Q: What does HSE12s+SOC give for Cs2RbPF6 in Fm-3m?
A: The lowest zone-center optical phonon frequency (negative if imaginary) is -267.2 cm⁻¹.

Q: What does r²SCAN give for KTlSSe in I2₁2₁2₁?
A: The lowest zone-center optical phonon frequency (negative if imaginary) is 45.99 cm⁻¹.

Q: What does GGA-PBEsol give for Ge₂BiSbSe₅ in Cm (under uniaxial strain of -1% in the [100] direction)?
A: The lowest zone-center optical phonon frequency (negative if imaginary) is -44.09 cm⁻¹.

Task: estimate the EAM (force field) result for TaTi2Mo5 in I4/mmm.
Answer: lowest zone-center optical phonon frequency (negative if imaginary) 106.6 cm⁻¹

Task: estimate the GGA-PBEsol result for Sr₃Lu₂Ag₂O₅Se₂ in I4/mmm.
Answer: lowest zone-center optical phonon frequency (negative if imaginary) -96.07 cm⁻¹

Q: What does HSE06 give for KCdSbCl₆ in P312?
A: The lowest zone-center optical phonon frequency (negative if imaginary) is 27.29 cm⁻¹.

Task: estimate the HSE06 result for Ca₂MgN₂ in C2/m (+1% equibiaxial strain in (001), other strain components zero).
Answer: lowest zone-center optical phonon frequency (negative if imaginary) 138.3 cm⁻¹

Q: What does r²SCAN give for Sn₄PbGeSi₂ in Cm (+3% equibiaxial strain in (001), other strain components zero)?
A: The lowest zone-center optical phonon frequency (negative if imaginary) is 30.23 cm⁻¹.